Relaxed structures from a DFT study of Zn on Al's site near the interface of amorphous Al2O3 on amorphous In3GaZn2O8

They can include metastable forms and reference structures, such as a clean host or a free molecule. Learned potentials proposed many of the starting structures, and made any amorphous part.

A periodic cell (Al51Ga10In30O158Zn21, net moment 1 μB), relaxed in r2SCAN:
270
Lattice="11 0 0 0 11 0 0 0 26.1985" pbc="T T T"
O 0.283 10.032 0.227
O 7.522 9.396 0.256
In 8.159 3.478 0.426
O 5.48 7.09 0.62
In 2.505 3.616 0.707
Zn 6.929 0.194 0.774
Zn 3.689 0.263 0.838
Ga 5.677 5.212 1.044
O 9.14 5.159 0.986
O 5.963 3.144 1.14
In 3.404 7.387 1.096
In 9.384 9.067 1.095
O 1.264 7.696 1.16
O 3.808 5.13 1.403
In 0.042 5.973 1.426
Zn 0.023 2.276 1.62
O 9.151 2.189 1.693
O 3.262 9.59 1.77
O 3.295 1.92 2.002
Zn 1.32 9.704 1.957
O 0.988 3.855 2.292
O 5.842 0.073 2.421
O 9.433 7.432 2.405
O 0.838 0.7 2.616
O 8.841 10.462 2.601
Zn 8.421 5.678 2.724
In 5.337 2.084 2.796
O 6.485 5.58 2.755
O 3.895 7.176 3.16
Zn 4.112 5.128 3.418
Ga 2.322 1.438 3.526
Zn 8.867 2.673 3.523
Ga 10.296 0.002 3.585
O 0.543 6.426 3.61
O 0.234 9.358 3.65
In 4.246 9.357 3.606
O 7.156 1.925 3.949
O 9.412 4.458 4.014
Ga 10.189 7.67 4.122
In 7.239 10.653 4.143
O 4.711 3.477 4.222
O 6.137 8.866 4.208
O 3.492 0.244 4.343
In 0.625 4.346 4.324
Zn 2.278 7.039 4.298
O 10.039 1.472 4.617
In 6.406 6.833 4.586
O 2.632 5.212 4.819
O 1.769 2.507 4.921
O 8.531 7.088 5.016
O 2.931 8.608 5.25
Zn 1.186 9.425 5.385
In 6.314 2.833 5.64
O 8.862 10.136 5.555
O 6.842 4.952 5.693
O 10.844 8.036 5.908
O 6.342 0.446 5.991
Zn 4.305 0.455 6.071
In 8.951 4.96 6.066
In 3.144 3.836 6.195
O 0.094 4.792 6.314
O 5.161 6.893 6.291
In 9.159 1.017 6.484
Zn 1.188 1.533 6.559
O 4.516 2.33 6.632
O 8.135 2.921 6.76
In 8.882 8.379 6.849
O 1.203 10.602 6.863
Zn 0.384 6.517 7.082
In 3.88 8.204 7.153
Zn 5.865 5.441 7.336
O 10.624 1.907 7.563
O 4.296 10.253 7.628
O 9.358 6.394 7.662
O 2.12 2.815 7.752
O 1.779 7.715 7.896
O 7.172 8.712 7.995
In 6.428 10.731 8.012
O 4.17 4.693 8.091
Ga 0.936 9.433 8.227
O 8.353 0.524 8.389
In 3.998 2.536 8.72
O 10.177 9.131 8.789
O 5.95 1.695 8.921
In 7.784 2.755 8.863
O 6.832 4.803 8.938
In 0.387 3.007 9.111
Zn 8.641 5.58 9.267
O 4.375 7.999 9.264
O 9.453 3.835 9.714
Zn 2.275 7.487 9.842
In 6.567 8.152 9.931
O 1.811 9.636 9.851
In 3.948 10.094 9.869
O 3.257 1.064 10.011
In 4.821 5.205 10.067
In 9.283 0.07 10.168
O 6.07 10.195 10.192
Ga 10.157 8.039 10.344
O 10.86 1.345 10.418
O 1.835 3.729 10.412
O 8.505 7.186 10.418
O 0.524 6.89 10.636
Zn 1.5 0.428 10.679
O 4.635 3.246 10.729
Zn 5.964 1.63 10.922
O 7.963 1.664 10.882
O 3.205 6.306 11.084
O 6.016 6.489 11.184
O 9.857 9.512 11.51
Ga 3.01 2.747 11.585
In 9.247 2.946 11.864
In 1.432 5.303 11.864
O 3.728 9.552 12.011
Zn 7.882 6.384 12.155
O 2.113 1.285 12.34
In 4.484 7.494 12.312
O 10.835 4.029 12.457
O 7.985 4.538 12.628
O 5.298 1.256 12.685
O 6.247 8.601 12.666
Zn 5.51 10.371 12.776
O 2.907 4.079 12.865
O 10.022 1.415 13.302
Ga 9.931 8.977 13.291
O 8.709 7.579 13.494
Ga 0.839 1.463 13.613
O 0.634 8.411 13.725
In 2.458 9.524 13.657
O 0.919 5.686 14.038
O 3.392 7.58 14.013
Ga 5.895 2.073 14.195
O 5.683 3.921 14.241
Al 10.961 4.25 14.184
Al 7.519 4.231 14.3
Zn 3.847 4.501 14.384
O 7.706 2.432 14.469
In 7.149 8.564 14.555
O 1.298 10.984 14.61
O 0.947 2.907 14.74
O 6.354 10.509 14.661
O 9.409 9.946 14.803
Al 0.763 7.127 14.946
O 9.467 4.503 15.116
In 9.158 1.102 15.214
O 7.285 5.728 15.36
O 3.058 9.44 15.729
O 5.253 1.627 15.931
O 4.053 5.82 15.896
O 10.218 7.295 15.857
Al 3.638 7.694 15.854
O 5.62 7.742 15.915
Al 8.967 6.026 15.971
O 1.924 6.941 16.23
Al 6.151 0.121 16.28
O 3.02 3.574 16.284
Al 9.772 9.003 16.3
Al 1.813 10.569 16.306
Al 5.769 5.916 16.39
Al 1.242 2.684 16.499
O 8.084 8.497 16.596
O 10.406 2.094 16.689
Al 2.382 5.245 16.687
O 7.843 0.417 16.789
O 2.066 1.195 16.907
Al 4.545 2.918 16.965
O 0.657 4.364 17.021
O 0.259 9.783 16.976
O 5.73 4.246 17.23
Al 9.787 3.645 17.332
Al 6.522 8.369 17.44
O 5.471 9.924 17.378
O 8.884 5.232 17.562
O 8.05 2.933 17.759
O 3.853 7.822 17.851
O 6.621 6.502 17.951
Al 7.269 4.493 18.097
O 2.565 10.311 18.232
Al 7.948 1.286 18.324
O 2.542 5.375 18.44
Al 4.072 9.476 18.352
O 4.216 2.091 18.467
Al 2.529 1.191 18.75
Al 0.811 9.714 18.729
O 1.45 2.659 18.843
Al 2.679 7.045 18.92
O 10.198 3.564 19.141
Al 1.089 4.458 19.069
O 6.497 0.707 19.163
O 1.298 8.077 19.167
O 6.865 8.707 19.178
O 9.321 0.977 19.399
O 0.013 5.845 19.412
O 10.141 9.19 19.362
O 0.779 0.3 19.612
Al 10.891 1.934 19.552
Al 7.221 7.011 19.618
O 7.473 4.7 19.864
Al 9.424 5.093 19.915
Al 10.642 7.516 19.921
Al 5.073 1.552 19.957
O 8.895 6.859 20.019
O 4.518 9.446 20.131
Al 6.38 10.077 20.285
Al 9.507 10.479 20.341
O 3.377 0.923 20.403
O 3.388 6.915 20.523
O 5.963 6.564 20.763
O 1.756 4.487 20.901
O 5.726 2.87 21.131
O 7.975 10.273 21.108
Al 6.203 4.844 21.214
O 0.387 2.026 21.292
Al 4.781 7.87 21.252
O 5.599 0.41 21.368
O 9.835 4.687 21.598
Al 2.907 5.639 21.627
O 0.094 7.514 21.65
O 2.016 9.935 21.601
Al 3.745 10.56 21.58
Al 0.96 0.357 21.658
O 4.447 4.813 21.927
O 6.13 8.837 21.931
O 10.401 10.541 21.859
Al 1.353 3.217 22.067
Al 6.597 1.538 22.409
Al 1.655 8.273 22.401
Al 4.493 3.183 22.505
Al 0.096 5.81 22.517
O 3.59 8.372 22.571
O 8.195 2.293 22.706
O 2.891 2.625 22.663
Al 7.487 9.575 22.655
O 7.161 4.899 22.788
O 1.856 6.418 22.815
Al 8.835 4.183 22.981
O 3.999 0.024 23.309
O 0.632 4.112 23.359
O 1.116 0.799 23.515
O 8.855 8.819 23.483
Al 10.27 9.899 23.464
O 6.961 0.042 23.569
O 5.58 2.413 23.652
O 9.729 5.866 23.727
O 0.697 8.928 23.885
O 4.895 6.428 24.01
Zn 2.896 1.437 24.214
Al 6.406 5.703 24.208
Al 4.047 7.894 24.195
Al 8.656 1.606 24.302
Al 5.338 10.727 24.361
O 9.849 0.297 24.545
Al 9.12 7.301 24.456
O 9.366 3.356 24.613
O 5.318 9.03 24.832
O 7.444 7.009 24.886
Al 0.103 3.792 24.986
Al 0.594 0.544 25.282
O 2.726 7.988 25.34
O 3.741 2.858 25.414
Al 5.562 2.551 25.533
O 6.385 4.508 25.512
O 7.454 1.772 25.608
Al 0.955 8.404 25.635
O 2.335 0.308 25.667
O 10.198 7.74 25.765
O 5.23 0.674 25.856
O 0.523 2.263 25.87
Al 6.466 8.147 25.853
O 0.969 4.911 26.024

A periodic cell (Al51Ga10In30O158Zn21, charge +1), relaxed in r2SCAN:
270
Lattice="11 0 0 0 11 0 0 0 26.1985" pbc="T T T"
O 0.29 10.035 0.225
O 7.521 9.396 0.262
In 8.165 3.472 0.429
O 5.488 7.088 0.631
In 2.504 3.618 0.711
Zn 6.922 0.19 0.776
Zn 3.681 0.26 0.831
Ga 5.681 5.209 1.045
O 9.135 5.155 1
O 5.967 3.145 1.148
In 3.41 7.386 1.092
In 9.384 9.071 1.093
O 1.27 7.702 1.163
O 3.812 5.128 1.408
In 0.03 5.994 1.414
Zn 0.026 2.274 1.614
O 9.155 2.181 1.7
O 3.267 9.591 1.769
O 3.307 1.92 2.005
Zn 1.325 9.696 1.956
O 1 3.835 2.3
O 5.846 0.064 2.437
O 9.425 7.436 2.408
O 0.845 0.698 2.613
O 8.844 10.46 2.607
Zn 8.419 5.676 2.733
In 5.341 2.082 2.801
O 6.479 5.574 2.772
O 3.898 7.183 3.161
Zn 4.123 5.134 3.416
Ga 2.326 1.436 3.52
Zn 8.878 2.666 3.527
Ga 10.307 0.004 3.572
O 0.541 6.429 3.603
In 4.252 9.364 3.601
O 0.237 9.358 3.652
O 7.163 1.924 3.95
O 9.411 4.452 4.022
Ga 10.187 7.673 4.12
In 7.244 10.647 4.143
O 4.715 3.479 4.239
O 3.494 0.246 4.348
In 0.629 4.355 4.315
Zn 2.275 7.046 4.286
O 6.126 8.868 4.256
O 10.049 1.459 4.627
In 6.409 6.83 4.588
O 2.636 5.217 4.807
O 1.781 2.503 4.924
O 8.531 7.079 5.019
O 2.924 8.615 5.251
Zn 1.182 9.432 5.391
In 6.328 2.822 5.646
O 8.851 10.123 5.568
O 6.846 4.948 5.722
O 10.843 8.037 5.906
O 6.356 0.456 5.998
Zn 4.319 0.449 6.066
In 8.964 4.955 6.07
In 3.168 3.824 6.155
O 0.108 4.8 6.307
O 5.132 6.855 6.282
In 9.166 0.996 6.484
Zn 1.183 1.557 6.553
O 4.523 2.324 6.641
O 8.153 2.912 6.765
In 8.883 8.368 6.854
O 1.129 10.631 6.861
Zn 0.394 6.522 7.077
In 3.877 8.202 7.144
Zn 5.854 5.435 7.341
O 10.622 2.004 7.511
O 4.3 10.247 7.619
O 2.115 2.826 7.744
O 9.365 6.385 7.665
O 1.778 7.728 7.886
O 7.161 8.698 7.985
In 6.439 10.724 8.01
O 4.169 4.687 8.092
Ga 0.924 9.438 8.226
O 8.372 0.528 8.392
In 4.001 2.53 8.718
O 10.169 9.122 8.784
O 5.955 1.69 8.924
In 7.786 2.745 8.866
O 6.82 4.801 8.927
In 0.382 3.026 9.133
Zn 8.637 5.577 9.265
O 4.367 7.991 9.254
O 9.442 3.832 9.717
Zn 2.28 7.493 9.835
O 1.816 9.634 9.842
In 6.569 8.147 9.928
In 3.956 10.085 9.864
O 3.264 1.055 9.993
In 4.812 5.203 10.082
In 9.273 0.065 10.192
O 6.078 10.191 10.176
O 10.879 1.316 10.35
Ga 10.156 8.035 10.34
O 1.848 3.743 10.404
O 8.505 7.181 10.412
O 0.53 6.891 10.618
Zn 1.514 0.422 10.671
O 4.631 3.24 10.726
Zn 5.959 1.612 10.923
O 7.961 1.659 10.884
O 3.204 6.311 11.084
O 6.013 6.493 11.181
O 9.858 9.507 11.508
Ga 3.009 2.759 11.591
In 9.212 2.955 11.891
In 1.425 5.319 11.862
O 3.731 9.556 12.009
Zn 7.881 6.396 12.158
O 2.103 1.299 12.322
In 4.486 7.494 12.32
O 10.835 4.019 12.432
O 7.96 4.547 12.612
O 5.29 1.255 12.685
O 6.246 8.606 12.666
Zn 5.496 10.37 12.804
O 2.913 4.098 12.862
O 10.017 1.407 13.282
Ga 9.929 8.982 13.294
O 8.705 7.587 13.49
Ga 0.832 1.463 13.604
O 0.633 8.414 13.719
In 2.456 9.52 13.659
O 0.904 5.696 14.013
O 3.389 7.578 14.014
Ga 5.892 2.082 14.192
O 5.681 3.927 14.236
Al 10.952 4.255 14.161
Al 7.519 4.243 14.295
O 7.709 2.437 14.439
Zn 3.846 4.503 14.398
In 7.147 8.558 14.563
O 1.304 10.993 14.602
O 0.946 2.917 14.718
O 6.348 10.506 14.659
O 9.409 9.952 14.802
Al 0.757 7.128 14.94
O 9.448 4.52 15.065
In 9.149 1.103 15.206
O 7.278 5.741 15.352
O 3.052 9.44 15.727
O 10.212 7.299 15.849
O 5.252 1.631 15.924
O 4.052 5.824 15.903
Al 3.634 7.694 15.86
O 5.617 7.747 15.919
Al 8.966 6.023 15.957
O 1.917 6.935 16.222
Al 6.143 0.123 16.28
O 3.019 3.577 16.272
Al 9.77 9.007 16.301
Al 1.811 10.575 16.306
Al 5.769 5.921 16.393
Al 1.236 2.687 16.477
O 8.08 8.508 16.596
O 10.4 2.103 16.666
Al 2.38 5.245 16.692
O 7.835 0.424 16.782
O 2.058 1.203 16.905
Al 4.545 2.921 16.963
O 0.656 4.359 17.021
O 0.258 9.786 16.974
O 5.734 4.247 17.226
Al 9.786 3.635 17.352
Al 6.521 8.373 17.444
O 5.468 9.926 17.38
O 8.887 5.223 17.543
O 8.05 2.93 17.766
O 3.845 7.825 17.851
O 6.627 6.502 17.951
Al 7.272 4.494 18.096
O 2.562 10.317 18.228
Al 7.944 1.282 18.325
O 2.54 5.373 18.444
Al 4.068 9.478 18.355
O 4.216 2.093 18.464
Al 2.529 1.195 18.749
Al 0.809 9.713 18.728
O 1.448 2.655 18.858
Al 2.679 7.044 18.924
Al 1.096 4.449 19.078
O 6.495 0.705 19.166
O 10.197 3.56 19.151
O 1.296 8.075 19.168
O 6.864 8.706 19.182
O 9.321 0.972 19.395
O 0.019 5.836 19.431
O 10.139 9.186 19.36
O 0.777 0.295 19.621
Al 10.89 1.929 19.563
Al 7.223 7.01 19.619
O 7.479 4.701 19.864
Al 9.424 5.086 19.932
Al 10.642 7.515 19.922
Al 5.073 1.555 19.956
O 8.899 6.855 20.018
O 4.516 9.446 20.133
Al 6.379 10.076 20.288
Al 9.505 10.475 20.34
O 3.378 0.926 20.402
O 3.389 6.912 20.526
O 5.965 6.563 20.765
O 1.764 4.477 20.91
O 5.728 2.871 21.133
O 7.974 10.274 21.11
Al 6.205 4.844 21.216
O 0.38 2.024 21.3
Al 4.782 7.87 21.252
O 5.598 0.411 21.371
O 9.837 4.682 21.611
Al 2.911 5.637 21.631
O 2.019 9.936 21.607
Al 3.747 10.564 21.578
Al 0.955 0.354 21.659
O 0.095 7.511 21.653
O 4.449 4.814 21.939
O 6.129 8.837 21.936
O 10.4 10.532 21.859
Al 1.35 3.209 22.077
Al 6.6 1.536 22.409
Al 1.659 8.276 22.404
Al 4.499 3.182 22.509
Al 0.094 5.805 22.528
O 3.59 8.366 22.574
O 8.197 2.293 22.711
O 2.895 2.618 22.671
Al 7.489 9.573 22.657
O 7.162 4.897 22.791
O 1.852 6.417 22.814
Al 8.83 4.172 22.988
O 4.003 0.024 23.311
O 0.639 4.112 23.368
O 1.111 0.805 23.509
O 8.856 8.816 23.49
Al 10.27 9.897 23.466
O 6.966 0.043 23.573
O 5.583 2.409 23.657
O 9.734 5.863 23.741
O 0.698 8.927 23.888
O 4.896 6.427 24.028
Zn 2.893 1.434 24.212
Al 6.408 5.7 24.212
Al 4.052 7.896 24.197
Al 8.653 1.598 24.305
Al 5.342 10.728 24.364
O 9.852 0.295 24.549
Al 9.122 7.299 24.462
O 9.366 3.352 24.621
O 5.32 9.031 24.839
O 7.447 7.005 24.893
Al 0.101 3.794 24.991
Al 0.602 0.547 25.277
O 2.729 7.988 25.341
O 3.743 2.865 25.413
Al 5.568 2.552 25.535
O 6.386 4.502 25.515
O 7.455 1.768 25.616
Al 0.961 8.407 25.634
O 2.345 0.321 25.66
O 10.203 7.736 25.775
O 5.23 0.677 25.861
O 0.529 2.266 25.872
Al 6.468 8.144 25.856
O 0.964 4.912 26.036

A periodic cell (Al51Ga10In30O158Zn21, charge +1), relaxed in r2SCAN:
270
Lattice="11 0 0 0 11 0 0 0 26.1985" pbc="T T T"
O 0.879 4.823 0.03
O 7.528 9.41 0.244
O 0.271 10.057 0.213
In 8.146 3.482 0.425
O 5.49 7.078 0.617
Zn 3.69 0.218 0.801
Zn 6.912 0.205 0.758
In 2.529 3.56 0.758
Ga 5.671 5.201 1.047
O 9.041 5.201 1
In 3.417 7.386 1.095
In 9.388 9.156 1.087
O 5.967 3.149 1.152
O 1.282 7.767 1.152
In 10.876 6.199 1.282
O 3.799 5.124 1.408
Zn 0.023 2.139 1.598
O 9.165 2.208 1.678
O 3.29 9.563 1.748
O 3.378 1.841 1.942
Zn 1.346 9.721 1.973
O 5.877 0.043 2.427
O 9.387 7.485 2.379
O 1.269 3.344 2.521
O 0.85 0.602 2.643
O 8.853 10.495 2.622
In 5.336 2.053 2.801
O 6.448 5.579 2.784
Zn 8.389 5.665 2.769
O 3.902 7.182 3.162
Zn 4.125 5.136 3.424
Ga 2.267 1.596 3.452
Zn 8.887 2.638 3.515
O 0.52 6.372 3.503
In 4.233 9.416 3.605
Ga 10.31 10.955 3.645
O 0.224 9.299 3.656
O 7.162 1.931 3.943
O 9.417 4.433 4.003
Ga 10.188 7.638 4.092
In 7.241 10.648 4.138
O 4.695 3.468 4.225
Zn 2.251 7.039 4.237
O 3.492 0.327 4.292
In 0.628 4.329 4.292
O 6.096 8.886 4.288
O 10.063 1.464 4.633
In 6.374 6.844 4.584
O 2.615 5.222 4.804
O 1.794 2.488 5.019
O 8.521 7.06 4.977
O 2.903 8.615 5.22
Zn 1.162 9.412 5.394
O 8.888 10.128 5.536
In 6.319 2.828 5.634
O 6.838 4.951 5.717
O 10.84 7.988 5.881
Zn 4.298 0.474 6.023
O 6.36 0.469 5.986
In 8.957 4.945 6.054
In 3.148 3.826 6.165
O 0.097 4.791 6.284
O 5.103 6.839 6.274
In 9.166 1.004 6.484
Zn 1.191 1.538 6.597
O 4.524 2.338 6.648
O 8.151 2.915 6.76
In 8.888 8.357 6.825
O 1.106 10.611 6.86
Zn 0.393 6.499 7.075
In 3.862 8.212 7.114
Zn 5.84 5.428 7.335
O 10.622 1.976 7.547
O 9.354 6.377 7.648
O 4.288 10.258 7.584
O 2.107 2.831 7.78
O 1.768 7.722 7.876
O 7.156 8.694 7.934
In 6.426 10.725 7.988
O 4.157 4.689 8.098
Ga 0.916 9.428 8.233
O 8.362 0.522 8.382
In 4.003 2.526 8.722
O 10.159 9.116 8.776
O 5.953 1.686 8.929
In 7.78 2.743 8.862
O 6.811 4.8 8.921
In 0.377 3.024 9.158
O 4.361 7.991 9.223
Zn 8.632 5.573 9.253
O 9.434 3.831 9.716
Zn 2.277 7.49 9.822
O 1.815 9.627 9.841
In 3.958 10.077 9.848
In 6.562 8.13 9.873
O 3.27 1.041 9.985
In 4.803 5.204 10.082
O 6.081 10.168 10.147
In 9.272 0.065 10.181
Ga 10.147 8.034 10.336
O 10.881 1.309 10.368
O 1.848 3.753 10.417
O 8.496 7.18 10.396
O 0.523 6.89 10.609
Zn 1.526 0.422 10.673
O 4.628 3.24 10.73
Zn 5.957 1.614 10.926
O 7.961 1.657 10.881
O 3.202 6.323 11.08
O 6.007 6.507 11.164
O 9.853 9.506 11.502
Ga 3.009 2.779 11.606
In 9.201 2.958 11.896
In 1.422 5.333 11.864
O 3.731 9.561 12.005
Zn 7.869 6.411 12.15
O 2.111 1.311 12.322
In 4.486 7.503 12.317
O 10.831 4.021 12.423
O 7.949 4.558 12.603
O 5.295 1.256 12.687
O 6.239 8.605 12.685
Zn 5.494 10.37 12.813
O 2.916 4.122 12.868
O 10.018 1.413 13.285
Ga 9.929 8.987 13.291
O 8.705 7.592 13.486
Ga 0.833 1.469 13.6
O 0.635 8.424 13.72
In 2.461 9.525 13.662
O 0.894 5.707 14.004
O 3.391 7.582 14.017
Ga 5.895 2.086 14.194
O 5.681 3.931 14.24
Al 10.948 4.262 14.15
Al 7.52 4.253 14.29
O 7.712 2.445 14.431
Zn 3.849 4.517 14.405
O 1.315 0.005 14.604
In 7.149 8.563 14.57
O 0.947 2.928 14.711
O 6.351 10.514 14.665
O 9.413 9.958 14.802
Al 0.759 7.135 14.939
O 9.444 4.532 15.045
In 9.149 1.111 15.207
O 7.277 5.75 15.351
O 3.053 9.444 15.732
O 10.213 7.305 15.847
O 5.255 1.637 15.927
O 4.055 5.83 15.914
Al 8.969 6.026 15.949
Al 3.635 7.697 15.864
O 5.618 7.752 15.929
O 1.917 6.934 16.221
Al 6.146 0.129 16.285
O 3.021 3.583 16.276
Al 9.774 9.013 16.301
Al 1.814 10.584 16.31
Al 5.774 5.927 16.399
Al 1.236 2.696 16.467
O 8.084 8.52 16.599
O 10.402 2.114 16.664
Al 2.38 5.249 16.704
O 7.839 0.434 16.784
O 2.051 1.214 16.914
Al 4.55 2.929 16.966
O 0.659 4.361 17.027
O 0.261 9.793 16.977
O 5.74 4.253 17.232
Al 9.793 3.641 17.366
Al 6.527 8.379 17.449
O 5.471 9.931 17.385
O 8.893 5.227 17.533
O 8.056 2.938 17.775
O 3.844 7.828 17.858
O 6.637 6.505 17.957
Al 7.281 4.504 18.1
O 2.564 10.325 18.23
Al 7.949 1.289 18.326
Al 4.069 9.482 18.357
O 4.219 2.1 18.465
O 2.541 5.378 18.457
Al 0.814 9.719 18.731
Al 2.532 1.206 18.754
O 1.455 2.666 18.885
Al 2.684 7.048 18.938
Al 1.099 4.455 19.098
O 6.5 0.707 19.163
O 10.199 3.568 19.164
O 1.302 8.082 19.177
O 6.873 8.709 19.185
O 9.327 0.979 19.395
O 0.019 5.842 19.436
O 10.143 9.188 19.359
O 0.78 0.304 19.626
Al 10.894 1.939 19.576
Al 7.232 7.014 19.625
O 7.492 4.707 19.871
Al 10.649 7.52 19.932
Al 5.079 1.556 19.955
Al 9.432 5.091 19.956
O 8.905 6.859 20.041
O 4.523 9.446 20.134
Al 6.384 10.08 20.288
Al 9.508 10.479 20.333
O 3.387 0.924 20.401
O 3.39 6.915 20.542
O 5.969 6.564 20.765
O 1.746 4.497 20.946
O 5.736 2.874 21.129
O 7.981 10.274 21.108
Al 6.212 4.846 21.219
O 0.376 2.036 21.313
Al 4.79 7.871 21.257
O 5.609 0.414 21.369
O 9.862 4.679 21.634
O 2.018 9.939 21.601
Al 3.748 10.558 21.575
Al 0.96 0.362 21.652
Al 2.917 5.643 21.653
O 0.107 7.513 21.663
O 10.404 10.536 21.848
O 4.455 4.811 21.937
O 6.137 8.839 21.938
Al 1.341 3.217 22.11
Al 6.607 1.545 22.403
Al 1.667 8.283 22.404
Al 4.499 3.178 22.503
Al 0.114 5.812 22.547
O 3.597 8.389 22.571
O 8.202 2.304 22.715
O 2.897 2.618 22.664
Al 7.497 9.576 22.656
O 7.174 4.904 22.793
O 1.867 6.431 22.841
Al 8.839 4.175 23.002
O 4.013 0.027 23.301
O 0.668 4.122 23.431
O 1.115 0.81 23.493
O 8.864 8.82 23.494
Al 10.271 9.906 23.451
O 6.98 0.05 23.568
O 5.585 2.41 23.65
O 9.749 5.869 23.756
O 0.701 8.947 23.888
O 4.907 6.444 23.993
Zn 2.902 1.428 24.204
Al 6.408 5.705 24.208
Al 4.062 7.908 24.191
Al 8.649 1.597 24.305
Al 5.353 10.733 24.352
O 9.851 0.298 24.534
Al 9.125 7.306 24.463
O 9.37 3.352 24.635
O 5.33 9.038 24.839
O 7.452 7.005 24.893
Al 0.101 3.77 25.041
Al 0.61 0.535 25.249
O 2.739 7.987 25.333
O 3.733 2.875 25.399
Al 5.556 2.564 25.528
O 6.359 4.497 25.5
O 2.351 0.275 25.626
O 7.454 1.77 25.615
Al 0.992 8.462 25.628
O 5.23 0.684 25.843
O 10.221 7.725 25.788
O 0.543 2.228 25.872
Al 6.474 8.146 25.858
